Computed values

HSE06 gives O-deficient site (V_O) with 2 F added, close to the a-HfO2/a-SiO2 interface (1.2 Å deep in a-HfO2, measured from interface 1) (remark: one site in one model; shallow levels aren't counted; includes a wider rearrangement of the stack) a stable charge state q for any EF in the a-HfO2 gap of 0.00 e.